aqueous oxidation of the Ge-Ge bond of GeH3-GeH3 (a cluster model of germanium) by H2O2 with HF, 3 additional explicit water molecules, 1 M preassociated etchant, single-step oxidation / ωB97M-V/C-PCM//B3LYP-D4 (remark: this method missed its lab check; the change with temperature is unreliable; B3LYP-D4 and ωB97M-V disagree, so the saddle may be misplaced; probably too high, as this functional overestimates saddles with a long O-O bond; ωB97M-V's barriers for Ge and SiGe are far above those from measured etch rates) / log10(k<sub>Eyring</sub>/s⁻¹) per bond at 80 °C with 1 mol/L pre-associated etchant -13.9
β-Si<sub>3</sub>N<sub>4</sub> (0001) facet functionalized with OH at 6.0/nm² and NH at 6.0/nm², C atom (bonded to 3 H and Al; one of 2 alike) of intact adsorbed AlMe2(OiPr), at a coverage of 0.67/nm² / PBEsol ΔSCF on r2SCAN+rVV10 geometries (remark: not checked against measurements; the surface is metastable, as it has a lower form) / C 1s CLS (reference: C bonded to 3 H and Al in AlMe2(OiPr) gas) -1.16 eV
amorphous In-Ga-Zn oxide (In:Ga:Zn = 1:4:1), Ga atom (with a share of the trapped electrons; neighbours O at 1.88, 1.92 and 2.06 Å; nearest metal Ga at 2.47 Å; 1.7 Å from the defect) at an O vacancy holding one H (charge -1; as H on metal; the missing O was bonded to 2 Ga and 1 Zn; nearest metals Ga at 1.3 Å, Ga at 1.7 Å, Zn at 2.1 Å, Ga at 3.0 Å and Ga at 3.5 Å) / LAK ΔSCF on r2SCAN geometries (remark: not checked against measurements; a learned potential made the glass; metals trap two of the electrons, and in HSE06 such forms are almost never as stable as charge +1; without the cell's charged background, about 0.2 eV higher per unit of positive charge) / Ga 2p core-level shift (CLS) from the mean Ga binding energy in the pristine film -0.60 eV
monoclinic ZrO2 (space group P21/c), Ca on Zr's site next to Cl on O's site, charge -2, spin 1/2, on the O site with 3 Zr at a mean 2.09 Å, about C1 symmetry, nucleus: Zr with 7 O at 2.06 to 2.29 Å, 5.56 Å from the atom with the most spin / PBEsol on HSE06 geometries / spin density integrated over the atom's Voronoi cell 0.009 electrons
hydroxylated monoclinic HfO<sub>2</sub>(-111) slab carrying 2.3 terminal OH groups, 2.3 bridging OH groups and 2.3 H<sub>2</sub>O molecules per square nanometer of surface, F atom (bonded to Mo, and to Hf of the surface; accepting an H bond from O; F-Mo 2.12 Å, F-surface Hf 2.16 Å; one of 2 alike) of intact adsorbed MoF6, at a coverage of 0.76/nm² / r2SCAN ΔSCF on r2SCAN+rVV10 geometries (remark: not checked against measurements; a bond of the surface opens) / chemical shift ΔE<sub>b</sub> of the fluorine 1s binding energy relative to fluorine bonded to molybdenum in MoF<sub>6</sub> vapour -3.56 eV / initial-state component of the F 1s binding energy shift with respect to F bound to Mo in gaseous MoF<sub>6</sub> -2.37 eV / screening contribution to the F 1s binding energy shift with respect to F bound to Mo in gaseous MoF<sub>6</sub> -1.19 eV
cassiterite (tin dioxide), substitutional titanium on the tin site, total spin moment of 1 μB in the +1 charge state and 0 μB in the 0 charge state / HISS (remark: from an extrapolated curve; such barriers missed their lab check, and real ones can be far lower) / nonradiative electron capture barrier in the Marcus approximation, charge state +1 before capture 0.49 eV / classical barrier for hole capture at charge state 0 (configuration-coordinate diagram) 0.05 eV / Marcus barrier height for hole trapping at the defect with charge 0 0.05 eV
alpha-gallium nitride, substitutional germanium on the gallium site complexed with a gallium vacancy, total spin moment of 3 μB in the +1 charge state and 2 μB in the 0 charge state / HISS (remark: the spin is unsure; such values missed their lab check) / classical (Franck-Condon) emission energy for radiative electron capture at charge +1 1.91 eV / vertical defect-to-conduction-band transition energy, initial charge 0 3.35 eV / E<sub>em</sub> for hole capture at q = 0 (vertical, if radiative) 0.71 eV / vertical photoionization energy for hole emission from charge state +1 2.15 eV
diamond cubic silicon (space group Fd-3m), substitutional platinum complexed with a carbon interstitial, net magnetization 0 μB (q = 0), 1 μB (q = -1), metastable geometry for q = 0 / DD-r2SCAN (remark: the same atoms are lower as another defect) / mass-weighted displacement ΔQ between charge states 0 and -1 3.52 amu^½ Å / peak atomic displacement for the 0/-1 charge-state pair 0.21 Å